Calculated properties

crystal & symmetry & theory & result \\
\hline
monoclinic La$_3$FeC$_4$ & C2/m, monoclinic & r²SCAN & intraband plasma frequency 2.32 eV; Fermi velocity v$_F$ (rms) 3.34 ×10⁵ m/s; resistivity–mean free path product (ρλ) 33.5 ×10⁻¹⁶ Ω m²; smallest intraband plasma frequency 1.99 eV; maximum plasma frequency 2.71 eV; product of bulk resistivity and mean free path (ρ$_{0λ}$) along the optimal axis 26.2 ×10⁻¹⁶ Ω m² \\
monoclinic Rb$_4$PuO$_4$ & C2/m, monoclinic & r2SCAN+rVV10 & intraband plasma frequency 1.37 eV; Fermi velocity v$_F$ (rms) 4.65 ×10⁵ m/s; resistivity–mean free path product (ρλ) 123 ×10⁻¹⁶ Ω m²; smallest intraband plasma frequency 0.03 eV; maximum plasma frequency 2.19 eV; product of bulk resistivity and mean free path (ρ$_{0λ}$) along the optimal axis 48.4 ×10⁻¹⁶ Ω m² \\
monoclinic Eu$_2$ScMoO$_6$ & P2$_1$/c, monoclinic & r2SCAN+U & intraband plasma frequency 0.31 eV; Fermi velocity v$_F$ (rms) 0.19 ×10⁵ m/s; resistivity–mean free path product (ρλ) 112 ×10⁻¹⁶ Ω m²; smallest intraband plasma frequency 0.27 eV; maximum plasma frequency 0.37 eV; product of bulk resistivity and mean free path (ρ$_{0λ}$) along the optimal axis 79.2 ×10⁻¹⁶ Ω m² \\
tetragonal HfPd$_7$Sb$_2$ & I4/mmm, tetragonal & r²SCAN & intraband plasma frequency 3.09 eV; Fermi velocity v$_F$ (rms) 4.55 ×10⁵ m/s; resistivity–mean free path product (ρλ) 28.0 ×10⁻¹⁶ Ω m²; smallest intraband plasma frequency 2.68 eV; maximum plasma frequency 3.28 eV; product of bulk resistivity and mean free path (ρ$_{0λ}$) along the optimal axis 24.9 ×10⁻¹⁶ Ω m² \\
orthorhombic Ba$_2$PdZn$_3$ & Fmmm, orthorhombic & r²SCAN & intraband plasma frequency 3.81 eV; Fermi velocity v$_F$ (rms) 5.31 ×10⁵ m/s; resistivity–mean free path product (ρλ) 19.4 ×10⁻¹⁶ Ω m²; smallest intraband plasma frequency 3.37 eV; maximum plasma frequency 4.02 eV; product of bulk resistivity and mean free path (ρ$_{0λ}$) along the optimal axis 18.3 ×10⁻¹⁶ Ω m² \\
monoclinic Fe$_2$Pd$_4$Au$_3$ & C2/m, monoclinic & r²SCAN & intraband plasma frequency 5.55 eV; Fermi velocity v$_F$ (rms) 5.25 ×10⁵ m/s; resistivity–mean free path product (ρλ) 10.2 ×10⁻¹⁶ Ω m²; smallest intraband plasma frequency 4.87 eV; maximum plasma frequency 6.42 eV; product of bulk resistivity and mean free path (ρ$_{0λ}$) along the optimal axis 7.06 ×10⁻¹⁶ Ω m² \\
orthorhombic MgAu$_2$Ga$_3$ & Immm, orthorhombic & r²SCAN & intraband plasma frequency 5.25 eV; Fermi velocity v$_F$ (rms) 8.72 ×10⁵ m/s; resistivity–mean free path product (ρλ) 16.5 ×10⁻¹⁶ Ω m²; smallest intraband plasma frequency 4.16 eV; maximum plasma frequency 6.54 eV; product of bulk resistivity and mean free path (ρ$_{0λ}$) along the optimal axis 11.3 ×10⁻¹⁶ Ω m² \\
HfMoAl & Amm2 & r²SCAN & intraband plasma frequency 2.39 eV; Fermi velocity v$_F$ (rms) 2.22 ×10⁵ m/s; resistivity–mean free path product (ρλ) 20.9 ×10⁻¹⁶ Ω m²; smallest intraband plasma frequency 2.28 eV; maximum plasma frequency 2.45 eV; product of bulk resistivity and mean free path (ρ$_{0λ}$) along the optimal axis 20.6 ×10⁻¹⁶ Ω m² \\
monoclinic La$_3$Y$_2$TaN$_6$ & C2/m, monoclinic & r²SCAN & intraband plasma frequency 4.05 eV; Fermi velocity v$_F$ (rms) 6.50 ×10⁵ m/s; resistivity–mean free path product (ρλ) 19.9 ×10⁻¹⁶ Ω m²; smallest intraband plasma frequency 3.94 eV; maximum plasma frequency 4.17 eV; product of bulk resistivity and mean free path (ρ$_{0λ}$) along the optimal axis 19.1 ×10⁻¹⁶ Ω m² \\
orthorhombic Mg$_5$RhCu & Cmcm, orthorhombic & r²SCAN & intraband plasma frequency 5.37 eV; Fermi velocity v$_F$ (rms) 7.74 ×10⁵ m/s; resistivity–mean free path product (ρλ) 13.9 ×10⁻¹⁶ Ω m²; smallest intraband plasma frequency 4.44 eV; maximum plasma frequency 6.28 eV; product of bulk resistivity and mean free path (ρ$_{0λ}$) along the optimal axis 10.7 ×10⁻¹⁶ Ω m² \\
monoclinic Ce$_6$CO$_5$ & C2/m, monoclinic & r²SCAN & intraband plasma frequency 3.05 eV; Fermi velocity v$_F$ (rms) 2.45 ×10⁵ m/s; resistivity–mean free path product (ρλ) 15.8 ×10⁻¹⁶ Ω m²; smallest intraband plasma frequency 2.72 eV; maximum plasma frequency 3.23 eV; product of bulk resistivity and mean free path (ρ$_{0λ}$) along the optimal axis 13.7 ×10⁻¹⁶ Ω m² \\
Y3Pt2Zn & P4/mmm & r²SCAN & intraband plasma frequency 4.73 eV; Fermi velocity v$_F$ (rms) 5.79 ×10⁵ m/s; resistivity–mean free path product (ρλ) 13.4 ×10⁻¹⁶ Ω m²; smallest intraband plasma frequency 2.95 eV; maximum plasma frequency 5.40 eV; product of bulk resistivity and mean free path (ρ$_{0λ}$) along the optimal axis 10.4 ×10⁻¹⁶ Ω m² \\
RbCd4As2P & R-3m & r2SCAN+rVV10 & intraband plasma frequency 0.47 eV; Fermi velocity v$_F$ (rms) 2.91 ×10⁵ m/s; resistivity–mean free path product (ρλ) 766 ×10⁻¹⁶ Ω m²; smallest intraband plasma frequency 0.16 eV; maximum plasma frequency 0.57 eV; product of bulk resistivity and mean free path (ρ$_{0λ}$) along the optimal axis 552 ×10⁻¹⁶ Ω m² \\
tetragonal BaMg$_2$Ge & P4/nmm, tetragonal & r²SCAN & intraband plasma frequency 2.58 eV; Fermi velocity v$_F$ (rms) 5.95 ×10⁵ m/s; resistivity–mean free path product (ρλ) 46.5 ×10⁻¹⁶ Ω m²; smallest intraband plasma frequency 1.07 eV; maximum plasma frequency 3.06 eV; product of bulk resistivity and mean free path (ρ$_{0λ}$) along the optimal axis 32.8 ×10⁻¹⁶ Ω m² \\
orthorhombic Sr$_3$Pd & Cmcm, orthorhombic & r2SCAN+rVV10 & intraband plasma frequency 2.00 eV; Fermi velocity v$_F$ (rms) 3.67 ×10⁵ m/s; resistivity–mean free path product (ρλ) 48.8 ×10⁻¹⁶ Ω m²; smallest intraband plasma frequency 1.53 eV; maximum plasma frequency 2.24 eV; product of bulk resistivity and mean free path (ρ$_{0λ}$) along the optimal axis 40.3 ×10⁻¹⁶ Ω m² \\
hexagonal Tm$_6$CoBi$_2$ & P-62m, hexagonal & r2SCAN+rVV10 & intraband plasma frequency 1.91 eV; Fermi velocity v$_F$ (rms) 2.78 ×10⁵ m/s; resistivity–mean free path product (ρλ) 41.5 ×10⁻¹⁶ Ω m²; smallest intraband plasma frequency 1.46 eV; maximum plasma frequency 2.59 eV; product of bulk resistivity and mean free path (ρ$_{0λ}$) along the optimal axis 25.0 ×10⁻¹⁶ Ω m² \\
CaCu5-type LaNi$_5$ & - & r²SCAN & intraband plasma frequency 3.95 eV; Fermi velocity v$_F$ (rms) 3.45 ×10⁵ m/s; resistivity–mean free path product (ρλ) 12.4 ×10⁻¹⁶ Ω m²; smallest intraband plasma frequency 3.68 eV; maximum plasma frequency 4.43 eV; product of bulk resistivity and mean free path (ρ$_{0λ}$) along the optimal axis 9.68 ×10⁻¹⁶ Ω m² \\
tetragonal ScPd$_2$Si$_2$ & P4/nmm, tetragonal & r²SCAN & intraband plasma frequency 4.76 eV; Fermi velocity v$_F$ (rms) 5.29 ×10⁵ m/s; resistivity–mean free path product (ρλ) 12.3 ×10⁻¹⁶ Ω m²; smallest intraband plasma frequency 4.52 eV; maximum plasma frequency 4.87 eV; product of bulk resistivity and mean free path (ρ$_{0λ}$) along the optimal axis 11.2 ×10⁻¹⁶ Ω m² \\
Ba2AgGaN & P21/m & r2SCAN+rVV10 & intraband plasma frequency 2.65 eV; Fermi velocity v$_F$ (rms) 4.27 ×10⁵ m/s; resistivity–mean free path product (ρλ) 33.3 ×10⁻¹⁶ Ω m²; smallest intraband plasma frequency 1.41 eV; maximum plasma frequency 3.72 eV; product of bulk resistivity and mean free path (ρ$_{0λ}$) along the optimal axis 20.8 ×10⁻¹⁶ Ω m² \\
orthorhombic Y$_2$MnNiGe$_4$ & Amm2, orthorhombic & r²SCAN & intraband plasma frequency 2.37 eV; Fermi velocity v$_F$ (rms) 2.79 ×10⁵ m/s; resistivity–mean free path product (ρλ) 26.7 ×10⁻¹⁶ Ω m²; smallest intraband plasma frequency 1.98 eV; maximum plasma frequency 2.65 eV; product of bulk resistivity and mean free path (ρ$_{0λ}$) along the optimal axis 21.9 ×10⁻¹⁶ Ω m² \\
orthorhombic FePt$_3$Cu$_2$ & Cmmm, orthorhombic & r²SCAN & intraband plasma frequency 3.68 eV; Fermi velocity v$_F$ (rms) 4.33 ×10⁵ m/s; resistivity–mean free path product (ρλ) 17.5 ×10⁻¹⁶ Ω m²; smallest intraband plasma frequency 3.11 eV; maximum plasma frequency 4.10 eV; product of bulk resistivity and mean free path (ρ$_{0λ}$) along the optimal axis 14.7 ×10⁻¹⁶ Ω m² \\
triclinic NiGa$_2$Te$_4$ & P1, triclinic & r2SCAN+rVV10 & intraband plasma frequency 0.81 eV; Fermi velocity v$_F$ (rms) 2.73 ×10⁵ m/s; resistivity–mean free path product (ρλ) 230 ×10⁻¹⁶ Ω m²; smallest intraband plasma frequency 0.32 eV; maximum plasma frequency 1.17 eV; product of bulk resistivity and mean free path (ρ$_{0λ}$) along the optimal axis 127 ×10⁻¹⁶ Ω m² \\
Cr3C2 & Pnma & r²SCAN & intraband plasma frequency 2.36 eV; Fermi velocity v$_F$ (rms) 2.27 ×10⁵ m/s; resistivity–mean free path product (ρλ) 20.4 ×10⁻¹⁶ Ω m²; smallest intraband plasma frequency 1.01 eV; maximum plasma frequency 3.72 eV; product of bulk resistivity and mean free path (ρ$_{0λ}$) along the optimal axis 8.31 ×10⁻¹⁶ Ω m² \\
L12 PaIr$_3$ & - & r²SCAN & intraband plasma frequency 5.79 eV; Fermi velocity v$_F$ (rms) 7.13 ×10⁵ m/s; resistivity–mean free path product (ρλ) 10.8 ×10⁻¹⁶ Ω m² \\
tetragonal Ca$_2$AgSn$_2$ & P4/mbm, tetragonal & r²SCAN & intraband plasma frequency 3.53 eV; Fermi velocity v$_F$ (rms) 6.37 ×10⁵ m/s; resistivity–mean free path product (ρλ) 28.7 ×10⁻¹⁶ Ω m²; smallest intraband plasma frequency 1.82 eV; maximum plasma frequency 4.13 eV; product of bulk resistivity and mean free path (ρ$_{0λ}$) along the optimal axis 22.3 ×10⁻¹⁶ Ω m² \\
orthorhombic LiHg$_2$I & Cmcm, orthorhombic & r2SCAN+rVV10 & intraband plasma frequency 3.24 eV; Fermi velocity v$_F$ (rms) 10.5 ×10⁵ m/s; resistivity–mean free path product (ρλ) 51.5 ×10⁻¹⁶ Ω m²; smallest intraband plasma frequency 0.16 eV; maximum plasma frequency 4.38 eV; product of bulk resistivity and mean free path (ρ$_{0λ}$) along the optimal axis 29.2 ×10⁻¹⁶ Ω m² \\
hexagonal Mg$_4$Ir$_2$SnSi & P-6m2, hexagonal & r²SCAN & intraband plasma frequency 4.99 eV; Fermi velocity v$_F$ (rms) 7.71 ×10⁵ m/s; resistivity–mean free path product (ρλ) 17.2 ×10⁻¹⁶ Ω m²; smallest intraband plasma frequency 1.64 eV; maximum plasma frequency 6.00 eV; product of bulk resistivity and mean free path (ρ$_{0λ}$) along the optimal axis 12.4 ×10⁻¹⁶ Ω m² \\
orthorhombic Ti$_3$Nb$_2$In$_3$ & Immm, orthorhombic & r²SCAN & intraband plasma frequency 2.42 eV; Fermi velocity v$_F$ (rms) 2.67 ×10⁵ m/s; resistivity–mean free path product (ρλ) 24.1 ×10⁻¹⁶ Ω m²; smallest intraband plasma frequency 1.83 eV; maximum plasma frequency 3.27 eV; product of bulk resistivity and mean free path (ρ$_{0λ}$) along the optimal axis 13.7 ×10⁻¹⁶ Ω m² \\
orthorhombic La$_3$PtAu$_2$ & Immm, orthorhombic & r²SCAN & intraband plasma frequency 3.81 eV; Fermi velocity v$_F$ (rms) 5.17 ×10⁵ m/s; resistivity–mean free path product (ρλ) 19.0 ×10⁻¹⁶ Ω m²; smallest intraband plasma frequency 3.61 eV; maximum plasma frequency 4.01 eV; product of bulk resistivity and mean free path (ρ$_{0λ}$) along the optimal axis 17.4 ×10⁻¹⁶ Ω m² \\
antiperovskite Tb$_3$AlC & - & r²SCAN & intraband plasma frequency 0.77 eV; Fermi velocity v$_F$ (rms) 1.93 ×10⁵ m/s; resistivity–mean free path product (ρλ) 194 ×10⁻¹⁶ Ω m² \\
orthorhombic Fe$_2$Co$_2$Pt$_3$ & Cmmm, orthorhombic & r²SCAN & intraband plasma frequency 5.33 eV; Fermi velocity v$_F$ (rms) 5.54 ×10⁵ m/s; resistivity–mean free path product (ρλ) 11.6 ×10⁻¹⁶ Ω m²; smallest intraband plasma frequency 4.60 eV; maximum plasma frequency 6.11 eV; product of bulk resistivity and mean free path (ρ$_{0λ}$) along the optimal axis 7.56 ×10⁻¹⁶ Ω m² \\
tetragonal Ti$_2$NiIr$_2$AuAl$_2$ & P-4m2, tetragonal & r²SCAN & intraband plasma frequency 1.61 eV; Fermi velocity v$_F$ (rms) 2.19 ×10⁵ m/s; resistivity–mean free path product (ρλ) 50.1 ×10⁻¹⁶ Ω m²; smallest intraband plasma frequency 1.43 eV; maximum plasma frequency 1.69 eV; product of bulk resistivity and mean free path (ρ$_{0λ}$) along the optimal axis 44.8 ×10⁻¹⁶ Ω m² \\